HfO2 (Pca21), Al on Hf's site next to Ti on Hf's site; HSE06; metastable charge-state transition level (4-/5-) referenced to the VBM: 5.92 eV; metastable charge-state transition level (4-/5-) under the CBM: 0.16 eV